Computed values

MoPt2Si3 (Pmc2_1), antimony dopant on a silicon site (Sb_Si) (next to 1 Mo, 5 Pt and 2 Si), on 1 of 12 sublattice sites / PBE+rVV10L (remark: doubtful: it includes the strain energy of another functional's geometry) / energy of substitution 1.53 eV
SnS (Pnma), (010) surface, 4.0 Å film / DFT-PBEsol / surface formation energy 0.34 J/m2
β-Sn3N4, oxygen dopant on a nitrogen site (O_N) (site 2 of 2), on 1 of 16 sublattice sites / DFT-PBEsol / energy of substitution -2.37 eV
GaAlP2 (P3m1), (11-20) surface plane, d_slab = 5.8 Å / PBE+D3(BJ) / valence band maximum below the vacuum level 5.74 eV